crystal & space group & case & method & remark & result \\
\hline
Ag$_{5}$Ba$_{2}$SSbSe$_{5}$ & Cm & - & r²SCAN & - & lowest optical phonon frequency at Γ (imaginary shown as negative) -100.2 cm-1 \\
Ca8N2P2TeSe & Amm2 & - & DD-r²SCANH+SOC & - & calculated bandgap 1.92 eV \\
Ca3Al3Si2NbO14 & P321 & - & r²SCAN & doubtful & harmonic mean of the directional hole effective masses 3.023 m_0 \\
Ba$_{3}$Bi$_{2}$ & R$\bar{3}$ & - & PET-OMat-S (machine-learned potential) & - & volume 47.7 Å^3/atom \\
ordered Cd$_{0.5}$Hg$_{0.5}$Se & I$\bar{4}$2d & - & PBEsol & - & volume 28.5 Å^3/atom \\
GeTa & I4$_{1}$md & - & HSE06 & - & density of states within about 0.2 eV of the Fermi energy 0.675 states/eV per atom; average Fermi velocity 2.752 10⁵ m/s \\
AuNb & Cmme & - & r²SCAN & - & enthalpy of formation -0.15 eV/atom \\
AlGaPSb & P$\bar{4}$m2 & P = 3 GPa & PBEsol & - & volume 23.3 Å^3/atom \\
Cd$_{3}$SeTe$_{2}$ & P6$_{3}$mc & - & r²SCAN50 & - & calculated bandgap 3.42 eV \\
LuO$_{2}$SSc & P4mm & at the lattice parameters of LaScO$_{2}$S & PBEsol & - & total (electronic + ionic) dielectric constant 33.6 \\
BTb$_{2}$ & R$\bar{3}$m & - & SevenNet-l3i5 (machine-learned potential) & doubtful: it relaxed to a cell whose proportions differ from the given one's by over 8% & bulk modulus B 33 GPa \\
RbKPdBr4 & Pmmm & at 6 GPa & HSE06 & - & calculated bandgap 2.27 eV \\